Task: estimate the ωB97M-V//ωB97X-D3(BJ) result for the gas-phase ion-pair formation e⁻ + InMe(NMe2)2 → InMe(NMe2)⁺ + NMe2⁻ + e⁻ (remark: not checked against measurements).
Answer: 0 K thermochemical threshold energy 8.13 eV

Task: estimate the transition-state theory on optB88-vdW//r²SCAN+rVV10 result for the reaction Mo(NMe2)4 → C8H23MoN4* + H* (by C-H scission, on the surface's metal atoms; Mo(NMe2)4 = tetrakis(dimethylamido)molybdenum) at a full inhibitor layer of acetylacetone (enol) (bound by Hacac → C5H7O2* + ½ H2; 3.4 per nm²) on clean TiN(100) surface (1.78 nm² slab cell, gas phase at 10 Pa) (remark: not checked against measurements; from a constrained structure, not a true saddle; its electronic state is in doubt; with estimated vibrations).
Answer: Arrhenius activation energy at 250 °C, relative to the adsorbed state 3.51 eV, log10[k(250 °C)/s⁻¹] for the adsorbed precursor state reacting -25.8 and log10 of the reaction probability per surface collision at 250 °C -38.4

Task: estimate the scalar-relativistic r²SCAN result for the Na + Ni system (two neutral atoms in free space) (most stable electronic state found within the spin-unrestricted approach).
Answer: ⟨S²⟩ value at R = 1 Å 0.75, ⟨S²⟩ value at R = 1.1 Å 0.76, ⟨S²⟩ value at R = 1.2 Å 0.76, ⟨S²⟩ value at R = 1.3 Å 0.77, ⟨S²⟩ value at R = 1.4 Å 0.77 and ⟨S²⟩ value at R = 1.5 Å 0.77

Task: estimate the rev-vdW-DF2 result for the reaction Si2Cl6* → SiCl2SiCl3* + Cl* on Ni/Si-terminated NiSi(111) precovered with 2.6 Si per nm² (1.16 nm² cell) (remark: this method missed its lab check on clean surfaces' barriers).
Answer: E_TS − E_IS, with the adsorbed reactant as initial state 0.40 eV, reverse barrier height, E_b,rev, from products at infinite separation on the surface 1.33 eV and transition-state energy relative to the gas-phase reactant -0.13 eV

Q: What does rev-vdW-DF2 give for solid Ga(C7H13N)Cl2H (SMILES of C7H13N: C1CN2CCC1CC2) (molecular crystal, space group Pbcm, 4 formula units per primitive cell)?
A: The average gallium–chlorine bond length is 2.213 angstrom, the average gallium–nitrogen bond length is 2.044 angstrom, the intermolecular d_min(H···H) is 2.10 angstrom, the shortest Cl···H contact between neighbouring molecules is 2.77 angstrom, the shortest C···H contact between neighbouring molecules is 2.91 angstrom and the shortest Ga···C contact between neighbouring molecules is 4.26 angstrom.

Task: estimate the r²SCAN+rVV10 result for the AlN(10-10)-supported W_4 cluster (bare support) (lowest-energy structure lying parallel to the surface).
Answer: shortest intracluster W–W distance 2.38 angstrom, nearest-neighbor distance to a surface N atom 2.02 angstrom, sum of the Bader charges of the cluster atoms -0.33 e, m_s of the cluster (Hirshfeld, net) 0.3 μB and adhesion energy relative to the free cluster frozen in its supported geometry (positive = bound) 8.54 eV

Task: estimate the r²SCAN+rVV10//rev-vdW-DF2 result for the reaction TiCl2* → TiCl* + Cl* on Si-terminated C54-TiSi2(111) (remark: this method puts whole depositions too far uphill).
Answer: reaction energy at infinite separation of the adsorbed species 0.17 eV

Task: estimate the LDA result for Si-doped wurtzite ZnO with Si on 4.17% of cation sites and charge-compensating vacancies on 4.17% of cation sites (fully relaxed, single Zn44Si2O48 SQS, single domain) (remark: the same calculation in r2SCAN+rVV10 missed its lab check).
Answer: piezo coefficient d33 11.7 pm/V, piezo coefficient d31 -6.1 pm/V, piezo coefficient d15 -14.0 pm/V and clamped-film piezoelectric coefficient d33,f along c 5.87 pm/V

Task: estimate the r²SCAN+rVV10 result for the added Cu atom (originally bonded to 3 Cu) carrying 2 Cl on (111) surface of copper with one adatom (cell area 1.37 nm²).
Answer: net Bader charge on the Cu atom 0.55 e, total Bader charge on the ligands -1.08 e, displacement of the Cu atom toward the vacuum 0.23 angstrom, length of the shortest bond between Cu and a surface atom 2.48 angstrom and CN of Cu to the surface (remaining bonds, excluding ligands) 2

Task: estimate the PBE0-D3(BJ) on r²SCAN+rVV10 geometries result for one NH3 molecule in fluorinated silicate glass (SiOF) containing 7 at.% F (Si36F8O68 cell) (most favorable site in one cell, center to nearest glass atom 2.32 Å before insertion, shortest contact after insertion 2.00 Å for H–F) (remark: not checked against measurements; the glass is a bond-switching model).
Answer: binding energy of the dissolved species in the host (free gas as zero, negative if bound) -0.57 eV

Q: What does r²SCAN+rVV10 give for a surface F atom (bonded to 3 Al; 1.5 Å below the surface's top heavy atom; one of 10 alike) of fluorinated α-Al2O3(1-102), with 8.2 terminal F and 8.2 bridging F per nm² (remark: the surface is metastable, as it has a lower form)?
A: The minimum F–Al bond length is 1.86 angstrom and the largest bonded F–Al distance is 2.05 angstrom.

Task: estimate the B2GP-PLYP-D3(BJ)//ωB97X-D3(BJ) result for the gas-phase dissociative electron attachment e⁻ + Cu(acac)(SMe2) → Cu(SMe2) + acac⁻ (acac: acetylacetonato) (remark: not checked against measurements).
Answer: 0 K thermochemical threshold energy 1.56 eV

Q: What does rev-vdW-DF2 give for Ta(NH2)I2* → TaI2* + NH2* on the N-terminated ε-TaN(10-11) surface (remark: this method puts whole depositions too far uphill)?
A: The reaction energy at infinite separation of the adsorbed species is -0.45 eV.

Task: estimate the LC-ωPBE-D3(BJ)/SMD//B3LYP-D4 result for Si–O bond cleavage in SiH(OSiH3)2–OSiH3 (HSQ cluster model) by H2O in aqueous solution (in neat water with 3 additional explicit waters, associative route) (remark: this method missed its lab check; in ωB97M-V/SMD it lies below a neighboring minimum, so is no barrier from that side).
Answer: Gibbs energy ΔG of transition state 2 (transfer of hydrogen) relative to the infinitely separated reactants at 25 °C 75.8 kJ/mol and G_rel of the 3rd TS (Si–O bond scission with H transfer, T = 25 °C, zero at isolated reactants) 79.4 kJ/mol

Task: estimate the PBEsol (partly with r²SCAN force constants) + T-matrix and Boltzmann transport result for oxygen-site carbon in rutile GeO2 (direction-averaged value for charge-neutral defects) (remark: the same calculation in r2SCAN missed its lab check; the change in the bonds probably reaches beyond the atoms calculated).
Answer: defect density required to reduce the lattice thermal conductivity by 10% at 300 K 6e+19 cm^-3 and defect density required to reduce the lattice thermal conductivity by 50% at 300 K 9.3e+20 cm^-3

Task: estimate the ωB97M-V//ωB97X-D3(BJ) result for gaseous Y(SiH3)Cl2 (name: dichloro(silyl)yttrium).
Answer: Y 4d weight in the excess-electron MO of the relaxed anion 39 %, Y 5s weight in the excess-electron MO of the relaxed anion 37 %, fraction of the relaxed anion's excess-electron orbital outside the occupied free-atom shells 20 % and r.m.s. radius of the attached electron's orbital in the geometry-optimised anion 2.1 angstrom

Task: estimate the r²SCAN+rVV10 result for Si-doped polar orthorhombic (Pca2_1) ZrO2 with Si on 3.12% of the cation sites and uncompensated vacancies on 3.12% of the O sites (zero external stress, single Zr31SiO62 SQS cell, concerted ferroelectric switching by O migration across the cation layers via Pbcm).
Answer: transition-state cell volume normalized per cation site 32.54 Å³ and calculated energy band gap (at the transition state) 1.3 eV

Q: What does r²SCAN+rVV10 give for the reaction Si-C + NH3 → Si-NH2 + H-C of one molecule with one Si-C bond in amorphous SiBCN (hydrogen content 8 at.%, cell composition Si28B24N54C8H10) (at the top of the barrier for cleaving one typical 1.82 Å bond between the attacked Si center with 3 N and 1 C ligands and a leaving C connected to 2 B and 2 Si at 104, 111 and 119 degrees to that bond) (remark: the glass is a bond-switching model; other bonds change too)?
A: The imaginary frequency ν‡ with the rest of the glass network frozen is 791 1/cm, the separation between the Si under attack and the departing C is 2.03 angstrom, the r(Si_attacked–N_molecule) is 2.03 angstrom, the distance between the N of the molecule and the transferred H is 1.24 angstrom and the interatomic distance between the departing C and the migrating H is 1.27 angstrom.

Task: estimate the rev-vdW-DF2//r²SCAN+rVV10 result for tetrakis(tert-butoxo)hafnium adsorbed on a full inhibitor layer of bis(dimethylamino)dimethylsilane (bound by SiMe2(NMe2)2 + H* → SiC4H12N* + C2H7N; 1.7 per nm²) on amorphous HfO2 surface bearing 6.7 OH groups per nm² (supercell area of 1.19 nm²) (remark: not checked against measurements; crowded by its periodic images; one patch of a glass that a learned potential made).
Answer: non-dissociative adsorption energy (negative if bound) -0.92 eV

Q: What does scalar-relativistic LDA give for the He + I system (two neutral atoms in free space) (lowest electronic state found, classical scattering, repulsive part of the potential, vs. center-of-mass energy) (remark: not checked against measurements)?
A: The diffusion cross section at 100 eV is 1.89 Å², the diffusion cross section at 300 eV is 0.950 Å², the diffusion cross section at 1000 eV is 0.377 Å² and the diffusion cross section at 3000 eV is 0.140 Å².

Task: estimate the r²SCAN+rVV10 result for a 5-layer stack of MoS2 in AbA BcB CbC BaB AcA stacking (site letters run upward through the stack, cations lowercase and anions uppercase) (remark: not checked against measurements).
Answer: difference in mean electrostatic potential at the atomic sites (layer 2 minus layer 1, counted from the bottom) -47.3 mV, areal density of electrons transferred upward from layer 1 to layer 2 1.69 ×10¹² cm⁻², difference in mean electrostatic potential at the atomic sites (layer 3 minus layer 2, counted from the bottom) -0.7 mV, areal density of electrons transferred upward from layer 2 to layer 3 -0.05 ×10¹² cm⁻², difference in mean electrostatic potential at the atomic sites (layer 4 minus layer 3, counted from the bottom) -55.8 mV and areal density of electrons transferred upward from layer 3 to layer 4 1.77 ×10¹² cm⁻²

Task: estimate the TASK on r²SCAN+rVV10 geometries result for 2H-WSe2 (P63/mmc) containing 2.0×10²¹ cm⁻³ substitutional P_Se defects (6.25% of Se sites) (neutral dopants periodically arranged in the layered bulk, cell fixed to the undoped r2SCAN+rVV10 one, spin-orbit interaction omitted) (remark: not checked against measurements).
Answer: energy of the lowest VBM-derived level in the doped crystal relative to the undoped VBM -0.623 eV, share of the valence-band-edge spectral weight in the lowest split level 22 %, shift of the second-lowest VBM sublevel (doped − undoped) 0.382 eV and spectral weight carried by the second-lowest component of the split valence band maximum 76 %

Task: estimate the DD-r²SCAN result for Zn on Si's site next to interstitial Fe in diamond cubic Si [Fd-3m] (net spin 4 μB at charge 0 and 3 μB at charge -1) (remark: such values missed their lab check).
Answer: reorganization energy in charge state 0, from the optimized geometry of charge state -1 0.08 eV, Huang–Rhys factor on the q = 0 potential energy surface, starting from the q = -1 structure 4.2, effective phonon frequency ħΩ for charge state 0 in the 0/-1 configuration coordinate diagram 19 meV, reorganization energy in charge state -1, from the optimized geometry of charge state 0 0.09 eV, Huang–Rhys factor on the q = -1 potential energy surface, starting from the q = 0 structure 4.4 and effective phonon frequency ħΩ for charge state -1 in the 0/-1 configuration coordinate diagram 20 meV

Q: What does LAK on r²SCAN geometries give for an O atom (bonded to 3 In and 1 Zn at 2.02 to 2.52 Å) in amorphous oxide with a metal composition of In:Ga:Zn = 2:1:1 (undefected host, quenched structure no. 2) (remark: such values missed their lab check; a learned potential made the glass)?
A: The ¹⁷O C_Q is 3.01 MHz.

Q: What does harmonic transition-state theory on r²SCAN+rVV10//rev-vdW-DF2 give for the reaction dmap* + O* → CH3N(CH2)CH2CH(CH3)O* + OH* on Ni(111) (dmap: 1-dimethylamino-2-propoxide) (remark: the same calculation in rev-vdW-DF2 missed its lab check on barriers)?
A: The log₁₀(k_1/s⁻¹), forward step, per site with θ = 1 for each adsorbed reactant, T = 200 °C is 1.1, the log₁₀(k_1/s⁻¹), forward step, per site with θ = 1 for each adsorbed reactant, T = 300 °C is 3.2, the log₁₀(k_1/s⁻¹), forward step, per site with θ = 1 for each adsorbed reactant, T = 400 °C is 4.6 and the log10 of the site-normalized backward rate constant in s⁻¹ at unit coverages, 300 °C is 3.8.

Task: estimate the LAK on r²SCAN geometries result for a Zn atom (bonded to 3 O; to 4 O without the defect; 2.51 Å from the defect) at an O vacancy holding two H (charge +2; as one H on metal and a hydroxyl; the missing O was bonded to 1 In and 3 Zn; nearest metals Zn at 1.9 Å, Zn at 1.9 Å, In at 2.4 Å, Zn at 2.5 Å and Zn at 3.0 Å) in amorphous In-Zn-O with In:Zn = 1:3 (remark: such values missed their lab check; a learned potential made the glass).
Answer: ⁶⁷Zn C_Q 49.3 MHz

Task: estimate the LDA result for polar orthorhombic (Pca21) HfO2 with Gd on 6.25% of the cation sites, Si on 3.12% of the cation sites and compensating vacancies on 1.56% of the O sites (stress-free, one quasi-random Hf29Gd2SiO63 cell, uniform polarization reversal with the polar and spacer layers swapping roles) (remark: not checked against measurements; includes an atom's hop to another site).
Answer: energy offset of the reversed-polarization state from the starting state, without dopant migration 21.7 meV per formula unit and ferroelectric polarization P_s along c, half of the total reversal 2P_s 47.1 μC/cm2

Task: estimate the harmonic transition-state theory on optB88-vdW//rev-vdW-DF2 result for the reaction Ru(CH3NC(CH3)NCH2)(Me-amd)(CO)2* → Ru(Me-amd)(CO)2* + CH3NC(CH3)NCH2* on Al-terminated RuAl(100) (Me-amd: N,N'-dimethylacetamidinate) (remark: the same calculation in rev-vdW-DF2 missed its lab check on barriers).
Answer: log10(k_f/s⁻¹) at 200 °C 12.0, log10(k_f/s⁻¹) at 300 °C 12.2, log10(k_f/s⁻¹) at 400 °C 12.3 and log10 of the site-normalized backward rate constant in s⁻¹ at unit coverages, 300 °C 1.7

Task: estimate the r2SCAN result for ruthenium diffusion via vacancies in TiTaN2 (titanium tantalum nitride) [I41/amd] (ordered-alloy cell, substitutional defect at N as a complex with a N monovacancy) (remark: not checked against measurements).
Answer: impurity–vacancy binding energy (positive if attractive) 0.58 eV

Task: estimate the PBEsol (partly with r²SCAN force constants) + T-matrix and Boltzmann transport result for carbon-site boron in 4H-SiC (4H structure, k site of the C sublattice, defect charge -1, 1e20 defects per cm³, phonon-carrier scattering excluded, isotropic average) (remark: the same calculation in r2SCAN missed its lab check on dopants that give free carriers; the defect's scattering is probably a little low; the change in the bonds probably reaches beyond the atoms calculated).
Answer: lattice contribution to the thermal conductivity at 200 K 797 W m⁻¹ K⁻¹, lattice contribution to the thermal conductivity at 400 K 251 W m⁻¹ K⁻¹ and lattice contribution to the thermal conductivity at 600 K 148 W m⁻¹ K⁻¹

Q: What does DD-PBE0 on r²SCAN+rVV10 geometries give for rutile TiO2 with 2 Y for Ti and 1 O vacancy in 8 formula units (lowest arrangement found, (110) film clamped to the lattice of RuO2, space group Cm) (remark: not checked against measurements; the rutile cell is partly reconstructed; for one orientation of the dopants)?
A: The calculated energy band gap is 4.5 eV.

Q: What does r²SCAN+rVV10 give for anatase TiO2 with 2 Al for Ti and 1 O vacancy in 8 formula units (one quasi-random cell, stress-free) (remark: this method missed its lab check; the anatase cell is partly reconstructed; these methods wrongly put other TiO2 phases below rutile)?
A: The energy with the rutile phase taken as zero is -55.2 meV per formula unit.